DFT results

La₂SnTe₇ (No. 65) by PBEsol → phonon-limited resistivity at 300 K along the best direction 26.36 μΩ cm, ratio of the highest to the lowest resistivity by direction 52.30, phonon-limited resistivity at 77 K by Ziman's formula 8.62 μΩ cm, rise of the phonon-limited resistivity with temperature at 300 K 0.341 % per K, Drude lifetime of the electrons at 300 K 4.7 fs, plasma energy in PBEsol 5.14 eV
Mo₂RuAl₄B₂ (No. 47) by r2SCAN → phonon-limited resistivity at 300 K along the best direction 9.58 μΩ cm
L12 Fe₃Ga (No. 221) by PBEsol → phonon-limited resistivity at 300 K along the best direction 21.61 μΩ cm, mean spin polarisation of a current that phonons alone scatter 40 %, size of the mean spin polarisation of a current that phonons alone scatter 40 %, largest spin polarisation along any direction of a current that phonons alone scatter 40 %
Ni₃InGa₂ (No. 187) by r2SCAN → phonon-limited resistivity at 300 K along the best direction 3.04 μΩ cm
TaMo₈Fe (No. 83) by PBEsol → phonon-limited resistivity at 300 K along the best direction 10.37 μΩ cm, mean spin polarisation of a current that phonons alone scatter -47 %, size of the mean spin polarisation of a current that phonons alone scatter 47 %, largest spin polarisation along any direction of a current that phonons alone scatter 51 %
Co7Pt (Fm-3m) by PBEsol → phonon-limited resistivity at 300 K along the best direction 4.04 μΩ cm, mean spin polarisation of a current that phonons alone scatter 90 %, size of the mean spin polarisation of a current that phonons alone scatter 90 %, largest spin polarisation along any direction of a current that phonons alone scatter 90 %
ScNiC2 (P4/nmm) by r2SCAN → phonon-limited resistivity at 300 K along the best direction 32.43 μΩ cm, ratio of the highest to the lowest resistivity by direction 1.02, phonon-limited resistivity at 77 K by Ziman's formula in r2SCAN 2.67 μΩ cm, rise of the phonon-limited resistivity with temperature at 300 K in r2SCAN 0.445 % per K, Drude lifetime of the electrons at 300 K in r2SCAN 9.8 fs, plasma energy in r2SCAN 3.90 eV
Ti₃InC₂ MAX phase, spin-orbit: if heavy by r2SCAN → phonon-limited resistivity at 300 K along the best direction 10.68 μΩ cm, ratio of the highest to the lowest resistivity by direction 3.92, phonon-limited resistivity at 77 K by Ziman's formula in r2SCAN, with any correction for spin-orbit coupling 1.28 μΩ cm, rise of the phonon-limited resistivity with temperature at 300 K in r2SCAN, with any correction for spin-orbit coupling 0.441 % per K, Drude lifetime of the electrons at 300 K in r2SCAN, with any correction for spin-orbit coupling 28.6 fs, plasma energy in r2SCAN, with any correction for spin-orbit coupling 3.47 eV
Fe₃Co₄Si (No. 229) by PBEsol → phonon-limited resistivity at 300 K along the best direction 9.48 μΩ cm, mean spin polarisation of a current that phonons alone scatter 74 %, size of the mean spin polarisation of a current that phonons alone scatter 74 %, largest spin polarisation along any direction of a current that phonons alone scatter 74 %
Sc₂Mg₁₂N₃ (No. 166) by PBEsol → phonon-limited resistivity at 300 K along the best direction 6.88 μΩ cm, ratio of the highest to the lowest resistivity by direction 105.60, phonon-limited resistivity at 77 K by Ziman's formula 1.23 μΩ cm, rise of the phonon-limited resistivity with temperature at 300 K 0.382 % per K, Drude lifetime of the electrons at 300 K 20.0 fs, plasma energy in PBEsol 4.88 eV
MnCu₃ (No. 123) by PBEsol → phonon-limited resistivity at 300 K along the best direction 17.85 μΩ cm, size of the mean spin polarisation of a current that phonons alone scatter 0.00 %, largest spin polarisation along any direction of a current that phonons alone scatter 0.00 %
Fe₈Co₇Pd (No. 221) by PBEsol → phonon-limited resistivity at 300 K along the best direction 3.00 μΩ cm, mean spin polarisation of a current that phonons alone scatter 96 %, size of the mean spin polarisation of a current that phonons alone scatter 96 %, largest spin polarisation along any direction of a current that phonons alone scatter 96 %
Ti₂InB₂ (No. 187) by r2SCAN → phonon-limited resistivity at 300 K along the best direction 11.05 μΩ cm, ratio of the highest to the lowest resistivity by direction 2.88, phonon-limited resistivity at 77 K by Ziman's formula in r2SCAN 1.29 μΩ cm, rise of the phonon-limited resistivity with temperature at 300 K in r2SCAN 0.417 % per K, Drude lifetime of the electrons at 300 K in r2SCAN 25.3 fs, plasma energy in r2SCAN 3.70 eV
RbAgAu₄ (No. 65) by r2SCAN → phonon-limited resistivity at 300 K along the best direction 7.87 μΩ cm, ratio of the highest to the lowest resistivity by direction 3.58, phonon-limited resistivity at 77 K by Ziman's formula in r2SCAN 3.05 μΩ cm, rise of the phonon-limited resistivity with temperature at 300 K in r2SCAN 0.339 % per K, Drude lifetime of the electrons at 300 K in r2SCAN 13.4 fs, plasma energy in r2SCAN 5.26 eV
beta-PdZn (No. 123), spin-orbit: if heavy by r2SCAN → phonon-limited resistivity at 300 K along the best direction 2.70 μΩ cm, ratio of the highest to the lowest resistivity by direction 1.85, phonon-limited resistivity at 77 K by Ziman's formula in r2SCAN, with any correction for spin-orbit coupling 0.71 μΩ cm, rise of the phonon-limited resistivity with temperature at 300 K in r2SCAN, with any correction for spin-orbit coupling 0.352 % per K, Drude lifetime of the electrons at 300 K in r2SCAN, with any correction for spin-orbit coupling 22.8 fs, plasma energy in r2SCAN, with any correction for spin-orbit coupling 7.43 eV
Fe₂Ni₃Cu (No. 65) by PBEsol → phonon-limited resistivity at 300 K along the best direction 3.09 μΩ cm, mean spin polarisation of a current that phonons alone scatter 92 %, size of the mean spin polarisation of a current that phonons alone scatter 92 %, largest spin polarisation along any direction of a current that phonons alone scatter 94 %